Crystal; Space group; Theory; Modulus of rigidity [GPa]; Modulus of elasticity in tension [GPa]; Poisson's ratio; Volumetric mass density [g cm⁻³]; Modulus of hydrostatic compression [GPa]; Universal anisotropy index A^U
Fe2Co; Cmmm; r2SCAN; 107; 271; 0.27; 8.25; 197; 0.46
TmPdAl intermetallic; Pnma; r2SCAN; 37.3; 100; 0.35; 8.78; 110; 0.77